Simulation summary

Pb5CdS3Se3 in Pmm2, I substituting for S (site 1 of 3), 1 in 6 by r2SCAN+SOC (remark: doubtful: it includes the strain energy of another functional's geometry) => substitution energy E_sub 0.53 eV
AgIn3 in P-6m2, (11-20) surface, 9.7 Å film by SCAN+rVV10 (remark: doubtful: it includes the strain energy of another functional's geometry) => surface energy 0.38 J m-2
RhNiZn2 in #123, neutral Ni-on-Zn antisite defect, simulation box of 32 atoms by r²SCAN => D(E) averaged from about 0.4 eV below to about 0.4 eV above EF 0.449 states/eV per atom, spin polarization near the Fermi level -24.00 %, net μ_spin per cell 2.27 μB, maximum spin magnetic moment on a single atom 0.971 μB
AgCu2Al4 in #166 by PBEsol => D(E) averaged from about 0.2 eV below to about 0.2 eV above EF 0.290 states/eV per atom